DFT results

| Compound | Case | Functional | Remark | log10 k_f(200 °C) in s⁻¹ | log10 k_f(300 °C) in s⁻¹ | log10 k_f(400 °C) in s⁻¹ | log10 of the backward rate constant in site⁻¹ s⁻¹ at 300 °C and unit coverages |
|---|---|---|---|---|---|---|---|
| bond-scission step CH₃C(O)₂CHC(CH₃)O(a) → acac(a) + O(a) on the Rh(100) slab | acac: acetylacetonate | harmonic transition-state theory on r²SCAN+rVV10//rev-vdW-DF2 | the same calculation in rev-vdW-DF2 missed its lab check on barriers | 9.5 | 10.1 | 10.5 | 3.6 |
| CH₃C(O)₂CHC(C)O* → CH₃C(O)O* + CHC(C)O* on Ir(100) | - | harmonic transition-state theory on optB88-vdW//rev-vdW-DF2 | the same calculation in rev-vdW-DF2 missed its lab check on barriers | 5.5 | 7.0 | 8.0 | -1.8 |